Simulation summary

Task: estimate the r²SCAN + T-matrix and Boltzmann transport result for interstitial B in 3C-SiC (space group F-43m) (charge +3, no free-carrier scattering, 1e20 defects/cm³) (remark: this method missed its lab check on dopants that give free carriers; the defect's scattering is probably a little low; may not be converged in the phonon mesh).
Answer: κ<sub>lat</sub>(200 K) 600 W/m-K, κ<sub>lat</sub>(400 K) 244 W/m-K and κ<sub>lat</sub>(600 K) 159 W/m-K